DFT results

We ran revTPSS on Ge2O8TiZr (space group P2, no. 3) (remark: doubtful: it includes the strain energy of another functional's geometry) and found that its formation energy per atom is -2.36 eV per atom.
We ran r2SCAN+D3(BJ) on a sheet of Ga4Se3S (space group Cm) (1 layer) (remark: doubtful) and found that its ionization energy is 6.09 eV.
We ran DFT-LDA on the neutral zirconium vacancy in monoclinic zirconia (space group P21/c, no. 14) (24-atom simulation cell) and found that its total magnetic moment per cell is 4 μ_B and its highest spin moment of any atom is 0.823 μ_B.
We ran DFT (PBEsol) on the (11-20) surface of CuPt-ordered In0.5Al0.5P (space group R3m, no. 160) (film thickness 6.1 Å) and found that its CBM depth below vacuum is 4.86 eV.
When antimony at the germanium position (site 1 of 2) in ordered GeS0.5Te0.5 (space group Cm, no. 8) (1 out of 18) is calculated with DFT (PBEsol), the cell parameter a is 7.287 Å, the cell parameter along the b axis is 3.970 Å, the unit cell dimension c is 6.852 Å, the average nearest-neighbor distance at the 6-coordinate dopant site is 2.972 Å and the relative change in volume per atom is 1.161 %.
When the (010) surface of ordered Sn0.5Ge0.5O2 (space group Pmn21, no. 31) (film thickness 9.3 Å) is calculated with PET-OMat-S (machine-learned potential), the E_surf is 0.97 J m-2.
When a (110)-oriented film of InSb (indium antimonide) (thickness ~9 Å, N replacing the outermost Sb atoms) is calculated with DFT-LDA, the work function φ is 4.47 eV.
We ran PBE+D3(BJ) on neutral antisite molybdenum on the titanium sublattice in MoS4Ti (space group P-6m2, no. 187) (24-atom supercell, referenced to the pure elements) and found that its E_f is 1.38 eV.
We ran DFT (PBEsol) on the neutral nitrogen vacancy in N3NbTa2 (space group P-6, no. 174) (36-atom simulation cell) and found that its mean outward relaxation of the nearest neighbours around the defect is -0.017 Å and its maximum atomic displacement in the host lattice is 0.095 Å.
We ran DFT (PBEsol) on the (100) surface of WCoSi (space group Pnma) (9.0 Å film) and found that its work function φ is 4.89 eV.
We ran DFT (PBE) on the neutral germanium vacancy in Ge2PbSi (space group P-4m2, no. 115) (32-atom simulation cell) and found that its density of states within about 0.4 eV of the Fermi energy is 0.292 states/eV per atom.
We ran DFT (PBE) on Na2Se (sodium selenide) (space group I4/mmm, no. 139) and found that its GH is 15.04 GPa, its E_Hill is 37.35 GPa, its C11 is 43.89 GPa, its C12 is 13.99 GPa and its C44 is 14.68 GPa.
When the (10-10) surface of MgO6Zn5 (space group P31m, no. 157) (film thickness 9.7 Å) is calculated with MACE-MPA-0 (machine-learned potential), the E_surf is 0.93 J m-2.
We ran PET-MAD-S 1.6 (machine-learned potential) on HfZr3Nb4N8 (space group P-6m2) and found that its C44 is 160.7 GPa, its highest Γ-point phonon frequency of the simulation cell is 669.3 1/cm, its energy of mixing ΔE_mix (reference states: HfNbN2 and ZrNbN2, both in space group P-6m2) is -0.827 meV atom⁻¹, its ν_VRH is 0.208, its longitudinal sound velocity vl (polycrystalline) is 7.444 km s⁻¹ and its isotropic aggregate VS is 4.521 km s⁻¹.
When neutral interstitial indium in AlAs3In2 (space group I-4m2, no. 119) (30-atom simulation cell) is calculated with DFT (PBE), the maximum atomic displacement in the host lattice is 2.556 Å.
When the (11-20) surface of CNZr2 (space group R-3m, no. 166) (film thickness 9.8 Å) is calculated with DFT (PBEsol), the nearest-neighbor distance averaged over all atoms is 2.217 Å, the z_max − z_min of the slab's atomic positions is 8.109 Å and the shortest nearest-neighbor distance is 2.170 Å.